DFT results

Q: What does WC give for V6SnSb [No. 200] (biaxially strained by +2% in the (110) plane)?
A: The density of states N(E) averaged over approximately EF ± 0.2 eV is 0.983 states/eV per atom.

Task: estimate the DFT (LDA) result for NbWO5 [Amm2] (-1.2% biaxial strain in the (001) plane).
Answer: density of states N(E) averaged over approximately EF ± 0.2 eV 0.453 states/eV per atom

Q: What does DFT (LDA) give for FePtNi [No. 156] (biaxially strained by +1% in the (0001) plane)?
A: The density of states N(E) averaged over approximately EF ± 0.2 eV is 0.939 states/eV per atom, the Fermi velocity averaged over the Fermi surface is 3.751 10⁵ m/s, the spin polarization near the Fermi level is -54.05 % and the highest spin magnetic moment among all atomic sites is 2.704 Bohr magnetons.

Q: What does rSCAN give for hcp Pd [P63/mmc]?
A: The density of states N(E) averaged over approximately EF ± 0.2 eV is 2.213 states/eV per atom.